Computed values

intermetallic La₆Zn₅Ga (No. 65) was studied in r²SCAN, where its occupation n_4s per Ga atom equals 1.2, its EF-referenced center of mass of the occupied Ga 4s partial DOS equals -5.89 eV, its occupation n_4p per Ga atom equals 2.1 and its EF-referenced center of mass of the occupied Ga 4p partial DOS equals -1.36 eV.
Within r²SCAN, ytterbium hafnium phosphide (YbHfP₂) (No. 166) is found to have an occupation n_5d per Yb atom of 2.0, an occupation n_4f per Yb atom of 13.6, an EF-referenced center of mass of the occupied Yb 4f partial DOS of -0.31 eV, an occupation n_5d per Hf atom of 2.8, an occupation n_3p per P atom of 3.8 and an EF-referenced center of mass of the occupied P 3p partial DOS of -3.11 eV.
Zn5Ga (Cmmm) was studied in r²SCAN, where its occupation n_3d per Zn atom equals 10, its EF-referenced center of mass of the occupied Zn 3d partial DOS equals -7.89 eV, its occupation n_4s per Ga atom equals 1.7, its EF-referenced center of mass of the occupied Ga 4s partial DOS equals -6.61 eV, its occupation n_4p per Ga atom equals 3.4 and its EF-referenced center of mass of the occupied Ga 4p partial DOS equals -4.07 eV.
Within r2SCAN+rVV10, aluminum chromium telluride (AlCrTe₄) (No. 10) is found to have an occupation n_3p per Al atom of 2.0, an occupation n_3d per Cr atom of 4.9, an EF-referenced center of mass of the occupied Cr 3d partial DOS of -1.83 eV, an occupation n_5s per Te atom of 1.8, an EF-referenced center of mass of the occupied Te 5s partial DOS of -10.83 eV and an occupation n_5p per Te atom of 4.2.
intermetallic Zr₆AgIn (No. 200) was studied in r²SCAN, where its occupation n_5p per In atom equals 2.5 and its EF-referenced center of mass of the occupied In 5p partial DOS equals -2.20 eV.
magnesium molybdenum oxide (Mg₂MoO₄) (No. 91) was studied in r2SCAN+U, where its occupation n_4d per Mo atom equals 3.7, its VBM-referenced center of mass of the occupied Mo 4d partial DOS equals -3.62 eV, its occupation n_2p per O atom equals 5.2 and its VBM-referenced center of mass of the occupied O 2p partial DOS equals -3.46 eV.
Within r²SCAN, intermetallic VMn₃Ir₁₂ (No. 123) is found to have an occupation n_3d per V atom of 3.8, an EF-referenced center of mass of the occupied V 3d partial DOS of -2.63 eV, an occupation n_3d per Mn atom of 5.6, an EF-referenced center of mass of the occupied Mn 3d partial DOS of -2.85 eV, an occupation n_5d per Ir atom of 7.9 and an EF-referenced center of mass of the occupied Ir 5d partial DOS of -3.54 eV.
intermetallic Pt₂Ag₃Au₃ (No. 71) was studied in r²SCAN, where its occupation n_5d per Pt atom equals 9.2, its EF-referenced center of mass of the occupied Pt 5d partial DOS equals -2.45 eV, its occupation n_4d per Ag atom equals 9.8, its EF-referenced center of mass of the occupied Ag 4d partial DOS equals -4.52 eV, its occupation n_5d per Au atom equals 9.8 and its EF-referenced center of mass of the occupied Au 5d partial DOS equals -4.28 eV.
holmium ruthenium boride (HoRu₃B₂) (No. 191) was studied in r²SCAN, where its occupation n_5d per Ho atom equals 2.0, its EF-referenced center of mass of the occupied Ho 5d partial DOS equals -2.40 eV, its occupation n_4d per Ru atom equals 7.2, its EF-referenced center of mass of the occupied Ru 4d partial DOS equals -2.65 eV, its occupation n_2p per B atom equals 2.4 and its EF-referenced center of mass of the occupied B 2p partial DOS equals -3.91 eV.
Within r2SCAN+rVV10, barium lutetium aluminum selenide (Ba₂LuAlSe₅) (No. 2) is found to have an occupation n_4p per Se atom of 5.0 and a VBM-referenced center of mass of the occupied Se 4p partial DOS of -1.74 eV.
Within r²SCAN, Am₃O₃S (No. 148) is found to have an occupation n_6d per Am atom of 1.2, an EF-referenced center of mass of the occupied Am 6d partial DOS of -4.20 eV, an occupation n_5f per Am atom of 6.4, an EF-referenced center of mass of the occupied Am 5f partial DOS of -0.78 eV, an occupation n_2p per O atom of 4.7 and an EF-referenced center of mass of the occupied O 2p partial DOS of -4.46 eV.
Within r²SCAN, PdTeSe₂ (No. 13) is found to have an occupation n_4d per Pd atom of 8.8, an EF-referenced center of mass of the occupied Pd 4d partial DOS of -3.78 eV, an occupation n_5s per Te atom of 1.9, an EF-referenced center of mass of the occupied Te 5s partial DOS of -11.07 eV, an occupation n_5p per Te atom of 3.9 and an EF-referenced center of mass of the occupied Te 5p partial DOS of -2.69 eV.
Within r²SCAN, intermetallic In₂Ga₇ (No. 162) is found to have an occupation n_4p per Ga atom of 1.9 and an EF-referenced center of mass of the occupied Ga 4p partial DOS of -3.75 eV.
intermetallic Ca₂Pd₅Ga₂Al (No. 127) was studied in r²SCAN, where its occupation n_4d per Pd atom equals 9.4, its EF-referenced center of mass of the occupied Pd 4d partial DOS equals -3.39 eV, its occupation n_4s per Ga atom equals 1.2, its EF-referenced center of mass of the occupied Ga 4s partial DOS equals -7.20 eV, its occupation n_4p per Ga atom equals 2.4 and its EF-referenced center of mass of the occupied Ga 4p partial DOS equals -3.24 eV.
Within r²SCAN, intermetallic Ca₂LaAg (No. 99) is found to have an occupation n_5d per La atom of 2.5, an EF-referenced center of mass of the occupied La 5d partial DOS of -1.08 eV, an occupation n_4f per La atom of 0.1, an EF-referenced center of mass of the occupied La 4f partial DOS of -1.02 eV, an occupation n_4d per Ag atom of 9.8 and an EF-referenced center of mass of the occupied Ag 4d partial DOS of -5.01 eV.
Within r2SCAN+rVV10, C₁₅H₁₃AgN₈O₃ (No. 2) is found to have an occupation n_2p per N atom of 3.0, a VBM-referenced center of mass of the occupied N 2p partial DOS of -5.29 eV, an occupation n_1s per H atom of 0.7 and a VBM-referenced center of mass of the occupied H 1s partial DOS of -6.01 eV.
lanthanum cobalt gallium carbide (La₂Co₂GaC) (No. 71) was studied in r²SCAN, where its occupation n_5d per La atom equals 2.1, its EF-referenced center of mass of the occupied La 5d partial DOS equals -2.44 eV, its occupation n_4f per La atom equals 0.2, its EF-referenced center of mass of the occupied La 4f partial DOS equals -1.85 eV, its occupation n_3d per Co atom equals 7.8 and its EF-referenced center of mass of the occupied Co 3d partial DOS equals -2.11 eV.
Ca2PdPt4Ge3 (P-4m2) was studied in r²SCAN, where its occupation n_4p per Ge atom equals 3.0 and its EF-referenced center of mass of the occupied Ge 4p partial DOS equals -4.09 eV.
Within r²SCAN, La4RuZn (C2/c) is found to have an occupation n_3d per Zn atom of 9.9 and an EF-referenced center of mass of the occupied Zn 3d partial DOS of -7.16 eV.
Ta2O5 (Pbam) was studied in r²SCAN, where its occupation n_5d per Ta atom equals 2.3, its VBM-referenced center of mass of the occupied Ta 5d partial DOS equals -3.71 eV, its occupation n_2p per O atom equals 4.9 and its VBM-referenced center of mass of the occupied O 2p partial DOS equals -2.51 eV.
intermetallic BaMgZnIn₂ (No. 119) was studied in r²SCAN, where its occupation n_5p per Ba atom equals 6.0, its EF-referenced center of mass of the occupied Ba 5p partial DOS equals -13.68 eV, its occupation n_3d per Zn atom equals 10, its EF-referenced center of mass of the occupied Zn 3d partial DOS equals -7.15 eV, its occupation n_5s per In atom equals 1.5 and its EF-referenced center of mass of the occupied In 5s partial DOS equals -5.43 eV.
Within r2SCAN+rVV10, C19H15NO4 (P-1) is found to have an occupation n_2p per N atom of 3.4 and a VBM-referenced center of mass of the occupied N 2p partial DOS of -5.44 eV.
Within r²SCAN, AgAs2O6 (C2/c) is found to have an occupation n_2p per O atom of 4.9 and a VBM-referenced center of mass of the occupied O 2p partial DOS of -3.42 eV.
Ba2RhGa2 (C2/m) was studied in r²SCAN, where its occupation n_4p per Ga atom equals 2.5 and its EF-referenced center of mass of the occupied Ga 4p partial DOS equals -1.83 eV.